{"formula": "HfSi2O6", "sg": "C2/c", "xc": "r²SCAN", "lattice thermal conductivity in its best direction at 300 K by the Boltzmann equation in r2SCAN [W/(m K)]": 13.63}
{"formula": "Pd4Mg8Ca", "sg": "I4/mmm", "xc": "phonons alone in r²SCAN, at 300 K", "mean free path of electrons at 300 K in r2SCAN, with any correction for spin-orbit coupling [nm]": 15.7, "phonon-limited resistivity at 300 K [μΩ cm]": 8.71}
{"formula": "CuCaSrO3", "sg": "Imm2", "xc": "r²SCAN+U", "lowest optical vibration at Γ [cm⁻¹]": 108}
{"formula": "Nb6Mg3O11", "sg": "P-3m1", "xc": "r²SCAN", "shear modulus [GPa]": 95, "Young's modulus [GPa]": 246}